Calculated properties

Formula, Symmetry, System, Theory, Remark, Result
2H-MoS2 (P63/mmc) with N on 2.08% of the S sites (7.7×10²⁰ cm⁻³), -, "bulk layered crystal, periodic array of neutral dopants, at the undoped r2SCAN+rVV10 lattice, no spin-orbit coupling", LAK on r2SCAN+rVV10 geometries, not checked against measurements, computed host Eg without dopants 1.080 eV
gaseous Mo(C2H4)(CO)5, -, name: pentacarbonyl(ethylene)molybdenum, G0W0@ωB97X-D3(BJ)//ωB97X-D3(BJ), not checked against measurements, "binding energy of occupied level 7 counted down from the HOMO, degenerate levels counted once 15.0 eV; binding energy of occupied level 8 counted down from the HOMO, degenerate levels counted once 15.4 eV; binding energy of occupied level 9 counted down from the HOMO, degenerate levels counted once 15.8 eV; binding energy of occupied level 10 counted down from the HOMO, degenerate levels counted once 16.1 eV; binding energy of occupied level 11 counted down from the HOMO, degenerate levels counted once 16.7 eV; binding energy of occupied level 12 counted down from the HOMO, degenerate levels counted once 18.6 eV"
In, I4/mmm, "body-centred tetragonal structure, in shear on (011) along [100], other stresses relaxed", PBEsol, "not checked against measurements; in r2SCAN the structure is unstable, or nearly so, even before it's strained; so low a stress is rough, and there may be a later peak; the functionals may not fail in the same way; earlier instabilities weren't tested; the crystal gives way abruptly", engineering shear strain at peak shear stress 3.5 %
VN, P-6m2, "Ir migration by the vacancy mechanism, on V's site, paired with a vacancy of V", RPBE on r2SCAN geometries, the same calculation in r2SCAN missed its lab check, Q at fixed vacancy concentration 2.09 eV
the reaction RuF5* + Si* → RuF4* + SiF* on Ru/Si-terminated CsCl-type RuSi(110) precovered with 14.4 Si per nm², -, 0.97 nm² cell, harmonic transition-state theory on optB88-vdW//rev-vdW-DF2, "the same calculation in rev-vdW-DF2 missed its lab check on clean surfaces' barriers; an adsorbed state may be short-lived; it may split as it lands; the surface itself rearranges; the barrier may be far too high, as the path may not begin at the reactant's lowest pose; the path may rise further; only an estimate, as no saddle converged; may be too fast, as any rise to the separated fragments isn't counted", "log10 k_fwd (s⁻¹ per site, unit coverages) at 200 °C -4.7; log10 k_fwd (s⁻¹ per site, unit coverages) at 300 °C -1.5; log10 k_fwd (s⁻¹ per site, unit coverages) at 400 °C 0.7"
the reaction CoH(PF3)4(g) + 4 N2O(g) → Co(s) + 4 POF3(g) + 1/2 H2(g) + 4 N2(g), -, -, optB88-vdW//rev-vdW-DF2, "this method missed its lab check, putting depositions too far uphill", "ΔE_rxn (electronic) -10.46 eV; ΔrG at 200 °C, pi = 1 bar for every gas -13.05 eV; ΔrG at 300 °C, pi = 1 bar for every gas -13.53 eV; ΔrG at 400 °C, pi = 1 bar for every gas -14.01 eV"
organosilicate glass (SiCOH) with one methyl group to three Si (modelled as Si30C10O55H30), -, "reaction Si-CH3 + H2S → Si-SH + CH4 of one molecule with one Si-CH3 bond, at one 1.84 Å bond picked as typical, with the attacked Si bonded to 3 O and 1 C, and the leaving C to 3 H and 1 Si at angles of 110°, 111° and 111° to the bond", r2SCAN+rVV10, this method missed its lab check on reaction energies; the glass is a bond-switching model, free energy change of the reaction at 25 °C with the by-product evolved as gas and every gaseous species at 1 bar -0.50 eV; free energy change of the reaction at 400 °C with the by-product evolved as gas and every gaseous species at 1 bar -0.44 eV; free energy change of the reaction at 900 °C with the by-product evolved as gas and every gaseous species at 1 bar -0.36 eV
bare TiN(100) surface, -, "surface Ti atom (bonded to 5 N and H, and to C of the adsorbate; 0.1 Å below the adsorbate-free surface's top heavy atom) beside the adsorbed product of the step AlMe2* → AlMe* + Me* (earlier: AlMe3 monomer dissociates at its bond to Me), surface coverage 0.86 nm⁻²", r2SCAN on r2SCAN+rVV10 geometries, the program warned about the relaxation's electronic state; the product may have lower forms, "Q_Bader of Ti (ground state) 1.85 e; final-state partial charge on Ti from Bader analysis, including the charge of the core hole 1.48 e"